First-principles data

crystal	symmetry	system	method	remark	solution energy without ZPE correction [eV]	E$_{sol}$ incl. r2SCAN ZPE [eV]
VC	#225	one H atom captured by the C monovacancy, H neighboring 6 V, incl. C vacancy formation, μ_H from H$_{2}$(g), μ_C from pure C	PBEsol on rescaled r2SCAN geometries	not checked against measurements; run without spin, though r2SCAN would give the crystal moments	-0.85	-0.85
PtAl$_{2}$	#225	one C atom captured by the Pt monovacancy, C coordinated by 8 Al, vacancy formation energy included, C from CH$_{4}$ releasing H$_{2}$, removed Pt referenced to elemental Pt	RPBE on rescaled r2SCAN geometries	not checked against measurements	5.17	4.56